First-principles data

the Mg-Y-Ga compound MgYGa (P-62m) was studied in DFT-r2SCAN (remark: doubtful), where its density of states within about 0.2 eV of the Fermi level equals 0.152 states/eV per atom.
Within DFT (LDA), a (110) thin film of Fe-Ni compound Fe3Ni2 (~8 Å slab cut parallel to {321} of the cubic parent structure, with Ru occupying the outermost Fe sites) is found to have a density of states within about 0.2 eV of the Fermi level of 1.304 states/eV per atom, a spin polarisation near the Fermi level of -13.06 % and a largest spin moment on one atom of 2.496 μB.
Within DFT-PBEsol, the (11-20) surface of SnSi3C4 (P3m1) (8.0 Å film) is found to have an ionization potential of 5.0 eV.
The Bi_{Te}[0] defect (site 2 of 8) in a sheet of Bi5SbSeTe8 (30-atom supercell, referenced to the pure elements) was studied in DFT-PBEsol, where its formation energy equals 1.0 eV.